Calculated properties

CGeSnTa in P3m1, no. 156
functional: WC
calculated band gap: 0.00 eV

Hf3ZrO8 in P1, +1.5% biaxial strain in the (001) plane, other dimensions held
functional: GGA-PBEsol
calculated band gap: 3.97 eV